First-principles data

[GAM] titanium tantalum zinc carbide TiTaZnC (space group R3m, rhombohedral), (112̄0) surface, 6.1-Å-thick slab: near-Fermi-level density of states (DOS, window half-width ≈ 0.2 eV) = 0.844 states/eV per atom
[WC] AsGa₂Sb (space group P2₁, monoclinic), (100) surface, 11.4-Å-thick slab: near-Fermi-level density of states (DOS, window half-width ≈ 0.2 eV) = 0.230 states/eV per atom
[PBEsol] Ti2Co3Ga (space group P-3m1), (10-10) surface, 7.1 Å film: near-Fermi-level density of states (DOS, window half-width ≈ 0.2 eV) = 0.836 states/eV per atom, largest local spin magnetic moment μ_spin = 0.000 Bohr magnetons
[HSE06] YZr2N3 (space group I4/mmm), (001) surface, 13.9 Å film: near-Fermi-level density of states (DOS, window half-width ≈ 0.2 eV) = 0.215 states/eV per atom